First-principles data

ordered Zr0.5Ti0.5Cu (Cm, No. 8) by r2SCAN (remark: doubtful: it includes the strain energy of another functional's geometry) -> E_form -0.1 eV/atom
zinc-blende Si0.5Ge0.5 by HSE06 -> calculated band-gap energy 1.2 eV [observed: Si0.5Ge0.5 (alloy, amorphous): optical gap = 1.43 eV (film, hydrogenated a-Si,Ge:H, about 50 at.% Ge, magnetron sputtered, Tauc plot)]
PtAu (P-6m2), (11-20) surface, 8.3 Å film by WC (remark: doubtful) -> DOS near EF (about ±0.2 eV) 0.803 states/eV per atom
CuAl2-type CrSb2, (101) slab, 8.6 Å film by r2SCAN -> DOS near EF (about ±0.2 eV) 0.569 states/eV per atom, DOS spin polarization near EF 14.26 %, largest local spin magnetic moment μ_spin 3.437 μ_B
FeNiB2 (Pmc2_1, No. 26), (010) slab, 3.9 Å film by PBEsol -> DOS near EF (about ±0.2 eV) 0.526 states/eV per atom, DOS spin polarization near EF -35.62 %, largest local spin magnetic moment μ_spin 1.756 μ_B
NiCr2Te4 (C2/m, No. 12) by PBE -> E_form -0.2 eV/atom
W3MoS3Se5 (P3m1), neutral S vacancy (site 2 of 3), 36-atom cell by PBE+D3(BJ) -> calculated maximum bandgap in the neighbourhood of the Fermi energy 0.534 eV, calculated energy gap between occupied and unoccupied states 0.534 eV
Mg3CdZn2O6 (P3m1, No. 156), Fe_Zn center (site 2 of 2), 1 in 6 by PBE (remark: doubtful: the moment doesn't fit the electron count, so bands are partly filled on this k-mesh) -> net spin magnetic moment per cell 4.124 μ_B, largest local spin magnetic moment μ_spin 3.631 μ_B
KCl, (001) slab, 6.2 Å film by PBE0@PBE -> calculated minimum vertical band gap 6.950 eV [observed: bulk KCl (rocksalt, Fm-3m): band gap = 8.4 eV]
cubic BP, (110) slab, 11.3 Å film by rSCAN -> CBM depth below vacuum 5.3 eV
wolframite InTaO4, neutral V_Ta center, 24-atom cell, from the pure elements by PBE -> defect formation energy 17.6 eV
Mg4TeSSe2 (P2/m) by mBJ -> me* 0.31 m0
Ru2ZnSi (P4/mmm, No. 123), Fe_Ru center, 25% Fe by r2SCAN -> DOS near EF (about ±0.4 eV) 0.541 states/eV per atom, DOS spin polarization near EF -42.24 %, net spin magnetic moment per cell 2.567 μ_B, largest local spin magnetic moment μ_spin 2.290 μ_B
rhombohedral BN by rev-vdW-DF2 -> me* 0.50 m0
cadmoselite (CdSe), Te_Se center, 1 in 18 by PBE -> a-axis lattice constant 4.399 angstrom, lattice parameter c 7.183 angstrom, average distance from the dopant site to its 4 nearest neighbors 2.822 angstrom, change in average atomic volume 1.128 %
NbMo3As4 (Pm), P substituting for As (site 1 of 4), under -1% of biaxial strain in the (001) plane (on the ordered crystal's own axes), 1 in 16 by PBE -> DOS near EF (about ±0.4 eV) 0.561 states/eV per atom
Sn2Si3Ge5 (Cm), Bi substituting for Sn (site 2 of 2), 1 in 6 by PBE -> a-axis lattice constant 7.200 angstrom, cell parameter along the b axis 4.150 angstrom, lattice parameter c 17.17 angstrom, average distance from the dopant site to its 4 nearest neighbors 2.744 angstrom, change in average atomic volume 1.385 %
Si2GeO6 (C222, No. 21) by LDA -> V/N 14 A^3/atom
MgZn4CdO6 (P3m1, No. 156) by AM05 (remark: doubtful: it includes the strain energy of another functional's geometry) -> energy relative to the composition-weighted average of MgZn5O6 and MgCd5O6 in their P3m1 forms 22.75 meV per atom
Ti2CN (R-3m, No. 166), (10-10) slab, 4.3 Å film by rev-vdW-DF2 -> DOS near EF (about ±0.2 eV) 0.784 states/eV per atom
InGaPAs (R3m, No. 160), neutral V_P center, 28-atom cell, from the pure elements by PBEsol (remark: doubtful: it includes the strain energy of another functional's geometry) -> defect formation energy 2.6 eV
SiCO4 (C222_1, No. 20), B_C center, 1 in 4 by RPBE -> net spin magnetic moment per cell 0.969 μ_B, largest local spin magnetic moment μ_spin 0.141 μ_B
FePtNi (P3m1), (11-20) surface, 4.0 Å film by LDA (remark: doubtful: it includes the strain energy of another functional's geometry) -> surface energy γ 2.9 J m⁻²
KO3Br, (11-20)-cut slab, about 12 Å thick, with Se for the outermost O by PBEsol -> average nearest-neighbour interatomic distance 1.958 angstrom, z_max − z_min of the atomic positions 12.66 angstrom, distance from a substituted site to the nearest host atom in the film 2.279 angstrom